formula & case & theory & remark & result \\
\hline
monoclinic HfO$_{2}$(010) slab contacted on both sides by TiN(001), with a surplus of 7.5 O atoms nm⁻² & O atom (bonded to 2 Ti at 1.73 to 2.19 Å and 1 Hf at 2.10 Å; 3.0 Å from the defect's centre; 2.1 Å into the monoclinic HfO2(010) from the electrode's outer plane) at Al on Hf's site (3.4 Å into the monoclinic HfO2(010) from the electrode's outer plane) in a stack & DFT (r2SCAN) & one small model of the interface & ground-state atoms-in-molecules (AIM) charge on O -1.11 e; occupancy gain of the atom carrying the core hole (states within about ±1 eV of E$_{F}$) 0.00 \\
a-Al$_{2}$O$_{3}$ with OH coverage of 7.2 nm⁻² & surface O atom (bonded to 3 Al; accepting an H bond from O; 2.9 Å below the adsorbate-free surface's top heavy atom) beside intact adsorbed AlCl3, coverage 0.90 per nm² & r2SCAN on r2SCAN+rVV10 geometries & one small patch, and a learned potential made the glass; the surface is metastable, as it has a lower form; a bond of the surface opens & initial-state Bader charge of O (no core hole) -1.64 e; atoms-in-molecules (AIM) charge on O with the core vacancy present and its charge counted -0.94 e \\